HSE06 gives Cd2SnGeP4 [I-4] (+3.6% biaxial strain in the (100) plane) a calculated lowest direct band-gap energy E_dir of 1.037 eV, an energy difference ΔE with respect to the unstrained lattice of 18.18 meV per atom and a mean biaxial stress (tension positive) of 3.268 GPa.